First-principles data

| Crystal | Symmetry | System | Method | Remark | Result |
|---|---|---|---|---|---|
| β-Si3N4(0001) termination carrying 6.0 OH + 6.0 NH per nm² | - | F atom (bonded to W; one of 5 alike) of intact adsorbed WF6, adsorbed at a surface density of 0.67 × 10¹⁴ per cm² | r²SCAN on r²SCAN+rVV10 geometries | the surface is metastable, as it has a lower form; a bond of the surface opens; less sure, as electrons probably drifted into a level that the hole pulls down | Bader charge of F (with the core hole, counting its charge) 0.04 e; adsorbate's gain of Bader electrons with the core hole (which overstates the charge transfer) 0.17 |
| YCoGe2 | Cmcm, orthorhombic | - | r²SCAN + SOC + Boltzmann transport | the same calculation in r2SCAN missed its lab check | phonon-limited resistivity at 373 K (along a) 22.7 μΩ cm; phonon-limited resistivity at 373 K (along b) 79.2 μΩ cm; phonon-limited resistivity at 373 K (along c) 18.3 μΩ cm; phonon-limited resistivity at 373 K (averaged over directions) 27.0 μΩ cm |
| α-Al2O3 | R-3c, rhombohedral | calcium at the aluminum position, charge +1, spin 1, about C1 symmetry, nucleus: O with 3 Al at 1.87 to 1.96 Å, 1 O at 2.13 Å and 1 Ca at 2.16 Å, 2.13 Å from the atom with the most spin | r²SCAN on HSE06 geometries | - | quadrupole coupling eQVzz/h of ¹⁷O -6.50 MHz; net spin on the atom (in its Voronoi cell) 0.433 electrons |
| amorphous multicomponent oxide with In, Ga and Zn cations in a mole ratio of 10:1:1 | - | Ga atom (bonded to 4 O at 1.82 to 1.87 Å), pristine, quenched model 7 | r²SCAN with semicore states | such values missed their lab check; a learned potential made the glass | quadrupole coupling C_Q of ⁷¹Ga -12.3 MHz |
| OH-covered 4H-SiC (0001) face (one OH per topmost silicon atom) | - | Si atom (in SiH3; bonded to 3 H, and to O of the surface) of the adsorbed product of the step O-H* + SiH3(NiPr2) → O-SiH3* + HNiPr2, adsorbed at a surface density of 1.02 × 10¹⁴ per cm² | r²SCAN ΔSCF on r²SCAN+rVV10 geometries | its lab check passed, but had no case like this; an idealized termination; the product may have lower forms | core-level Si 2p3/2 binding energy (from the vacuum level of the adsorbate-free surface, calibrated to one measured line) 106.30 eV; core-level Si 2p3/2 binding-energy shift (relative to the substrate's own line) 0.97 eV; initial-state part of the Si 2p3/2 shift (relative to the substrate's own line) -0.40 eV; final-state (screening) part of the Si 2p3/2 shift (relative to the substrate's own line) 1.37 eV |
| In-Zn-O in the amorphous phase (In:Zn at. ratio 1:2) | - | Zn atom (with a share of the trapped electrons; neighbours O at 2.01, 2.03 and 2.06 Å; nearest metal Zn at 2.40 Å; 1.91 Å from the defect) at an O vacancy holding one H (charge -1; as H on metal; the missing O was bonded to 1 In and 3 Zn; nearest metals Zn at 1.9 Å, Zn at 2.1 Å, In at 2.3 Å, Zn at 2.4 Å and Zn at 2.8 Å) | DFT (r2SCAN) | a learned potential made the glass; it may ionize in a larger cell; metals trap two of the electrons, and in HSE06 such forms are almost never as stable as charge +1 | gain of s electrons in the atom's sphere (relative to the same atom without the defect) 0.08 |
| amorphous multicomponent oxide with In, Ga and Zn cations in a mole ratio of 3:2:1 | - | In atom (with a share of the trapped electrons; neighbours O at 2.15, 2.23, 2.23 and 2.33 Å; nearest metal Zn at 2.97 Å; 1.74 Å from the defect) at an O vacancy (charge 0; the missing O was bonded to 1 In, 1 Ga and 2 Zn; nearest metals In at 1.7 Å, Zn at 1.9 Å, Zn at 2.2 Å, Ga at 2.6 Å and In at 3.6 Å) | r²SCAN ΔSCF | not checked against measurements; a learned potential made the glass; includes a lasting rearrangement of the glass | core-level In 3d binding-energy shift (relative to its element's mean in the defect-free film) -0.34 eV |
| In-Zn-O in the amorphous phase (In:Zn at. ratio 2:1) | - | O atom (bonded to 2 In and 1 Zn at 1.88 to 2.09 Å), pristine, quenched model 8 | LAK on r²SCAN geometries | such values missed their lab check; a learned potential made the glass | quadrupole coupling C_Q of ¹⁷O 3.71 MHz |
| aminated m-HfO2(001) surface with bridging NH2 and bridging OH coverages of 3.8 and 3.8 nm⁻², respectively | - | surface Hf atom (bonded to 5 O and N, and to F of the adsorbate; 1.3 Å below the adsorbate-free surface's top heavy atom) beside intact adsorbed SiF4, adsorbed at a surface density of 0.95 × 10¹⁴ per cm² | r²SCAN+rVV10 | the surface is metastable, as it has a lower form | shortest bond length Hf-O 2.07 Å; longest bond length Hf-O 2.22 Å; bond length Hf-N 2.20 Å; bond length Hf-F (to the adsorbate) 2.24 Å |
| polar Pca2₁ phase of HfO2 with 6.25 cat.% Al and 6.25 cat.% Nb | - | Hf28Al2Nb2O64 SQS (one configuration), (001) film strained biaxially by 0%, collective polarization reversal, anions crossing the cation planes, Pbcm-mediated | HSE06 on r²SCAN+rVV10 geometries | - | computed band gap (at the transition state) 4.74 eV |
| Zn on In's site with added H near the interface of amorphous Al2O3 on bixbyite In2O3(001) | - | 3.9 Å into the bixbyite In2O3 from interface 1 | TASK | one site in one model; one charge is only metastable; involves a charge at which the stack's own anions bond to each other; the same calculation in HSE06 missed its lab check | transition level above valence band of bixbyite In2O3 (+2/+1) -0.31 eV |
| In-Ga-O in the amorphous phase (In:Ga at. ratio 1:2) | - | O atom (bonded to 1 In and 2 Ga; 2.97 Å from the defect) at an O vacancy (charge +2; the missing O was bonded to 2 In and 1 Ga; nearest metals Ga at 2.1 Å, In at 2.2 Å, In at 2.4 Å, Ga at 2.9 Å and Ga at 3.4 Å) | HSE06 on r²SCAN geometries | such values missed their lab check; a learned potential made the glass | quadrupole coupling C_Q of ¹⁷O 6.23 MHz |
| amorphous multicomponent oxide with In, Ga and Zn cations in a mole ratio of 2:1:3 | - | O atom (neighbours Zn at 1.94 Å (which has 4 O), Zn at 2.00 Å (4 O), In at 2.14 Å (5 O), Zn at 2.18 Å (4 O); 2.32 Å from the defect) at an O vacancy holding two H (charge 0; as two H on metals; the missing O was bonded to 3 In and 1 Zn; nearest metals In at 2.0 Å, Zn at 2.3 Å, In at 2.5 Å, In at 2.5 Å and Zn at 2.6 Å) | DFT (r2SCAN) | such values missed their lab check; a learned potential made the glass | quadrupole coupling C_Q of ¹⁷O 2.15 MHz; field-gradient asymmetry η 0.51 |
| pristine Co(0001) | - | B atom (in B2H5; bonded to 4 H and B) of the adsorbed product of the step B2H6 → H* + B2H5* (B2H6 dissociates at its B-H bond), adsorbed at a surface density of 1.19 × 10¹⁴ per cm² | RPBE ΔSCF on r²SCAN+rVV10 geometries | its lab check passed, but had no case like this; the product may have lower forms | core-level B 1s binding energy (from the Fermi level, calibrated to one measured line) 188.93 eV |
| the gas-phase abstraction WCl5 + GeH3 → WCl4 + GeH3Cl | - | - | ωB97M-V//ωB97X-D3(BJ) | this method missed its lab check on transition metals' reaction enthalpies; strong spin-orbit coupling is left out | reaction enthalpy at 298 K -161.9 kJ/mol; Gibbs energy of reaction at 100 °C and 1 bar -164.5 kJ/mol; Gibbs energy of reaction at 200 °C and 1 bar -164.6 kJ/mol; Gibbs energy of reaction at 300 °C and 1 bar -164.6 kJ/mol; Gibbs energy of reaction at 400 °C and 1 bar -164.5 kJ/mol |
| elementary step MoOI2* + * → MoOI* + I* on Mo5Si3(110) with Si termination | - | - | harmonic transition-state theory on RPBE//rev-vdW-DF2 | the barrier may be too low, as DFT didn't follow the whole path | log10 of the forward rate constant in s⁻¹ (200 °C) 5.6; log10 of the forward rate constant in s⁻¹ (300 °C) 7.0; log10 of the forward rate constant in s⁻¹ (400 °C) 7.9; log10 of the backward rate constant in s⁻¹ (300 °C, per site at unit coverages) 5.1 |
| the reaction Ir(acac)3* → Ir(CH3C(O)CC(CH3)O)(acac)2* + H* on Ir(111) precovered with 15.5 Zn per nm² | - | 1.61 nm² cell, acac: acetylacetonate | optB88-vdW//rev-vdW-DF2 | the same calculation in rev-vdW-DF2 missed its lab check on clean surfaces' barriers; the barrier may be too high, as the path starts above the reactants' lowest state; it binds differently on the clean surface | energy of the transition state less that on the clean surface, both relative to the gas 3.38 eV |
| NbSi2 | P6222, hexagonal | rhenium at the niobium position | DFT (r2SCAN) | not checked against measurements | solution energy (against bulk Re and bulk Nb) 0.91 eV |
| pristine Pt(111) | - | ordered monolayer of the alkyne C12H5F17 (R-C≡CH → RCC* + ½ H2, R = 1H,1H,2H,2H-perfluorodecyl), Γ = 2.5 molecules nm⁻², 1/cell | rev-vdW-DF2 | - | number of gauche bonds in the tails 0 per cell; mean number of bonds to the surface 4 per molecule; mean bond length from the molecule's C to the surface's Pt 2.06 Å |
| amorphous phase of InGaZnO4 (3 K/ps quench) | - | O atom (bonded to 1 In and 2 Ga; 3.66 Å from the defect) at an O vacancy (charge +2; the missing O was bonded to 2 In and 2 Zn; nearest metals Zn at 2.1 Å, In at 2.2 Å, In at 2.3 Å, Zn at 2.5 Å and Ga at 2.7 Å) | DFT (r2SCAN) | not checked against measurements; a learned potential made the glass; includes a lasting rearrangement of the glass; without the cell's charged background, about 0.2 eV higher per unit of positive charge; with the core hole its sign may differ | initial-state O 1s binding-energy shift (relative to its element's mean in the defect-free film) 0.46 eV; initial-state O 1s binding-energy shift (relative to the same atom without the defect) -0.04 eV |
| the aqueous cleavage of the Si-H bond of SiH2(SiH3)-H (a cluster model of silicon) by F⁻ with NH4⁺ | - | 3 further explicit waters, etchant at 1 mol/L, its parts already together, associative path | ωB97M-V/SMD//B3LYP-D4 | this method missed its lab check | electronic energy of the reactant complex relative to the separated reactants -19.4 kJ/mol; electronic energy of the first transition state relative to the separated reactants (Si-F forms) 6.8 kJ/mol; electronic energy of the intermediate relative to the separated reactants (adduct) 1.7 kJ/mol; electronic energy of the second transition state relative to the separated reactants (Si-H breaks and H transfer) 53.4 kJ/mol; electronic energy of the product complex relative to the separated reactants -54.6 kJ/mol |
| OH-terminated α-cristobalite SiO2(101) bearing 4.9 single Si–OH groups per square nanometer | - | N atom (in a molecule with no bond to the surface; bonded to 2 C and W; accepting an H bond from O; one of 2 alike) of intact adsorbed W(NtBu)2(NMe2)2, adsorbed at a surface density of 0.61 × 10¹⁴ per cm² | r²SCAN+rVV10 | - | bond length N-C 1.46 Å; bond length N-W 2.01 Å; hydrogen-bond length from H to its acceptor (accepted from O) 1.70 Å; height above the adsorbate-free surface's top heavy atom 2.2 Å |
| reactant complex of the gas-phase reaction Ru(cyclo[CHCHCHCHN])(EtCp) + SiH(OSiH3)3 → RuH(cyclo[CHCHCHCHN]) + Si(OSiH3)3(cyclo[C(CH2CH3)CHCHCHCH]) | - | singlet; second reactant: a molecular model of a hydride; surface modeled: silica | PW6B95-D3(BJ)//ωB97X-D3(BJ) | not checked against measurements | enthalpy at 298 K relative to the separated reactants -37.8 kJ/mol |
| wurtzite GaN co-doped with Zn (25% of cation sites) and Ge (25% of cation sites) | - | single-domain, fully relaxed Ga24Zn12Ge12N48 supercell, one special quasi-random structure | DFT (r2SCAN) | not checked against measurements | elastic constant C11 330 GPa; elastic constant C12 125 GPa; elastic constant C13 93 GPa; elastic constant C33 372 GPa; elastic constant C44 88 GPa |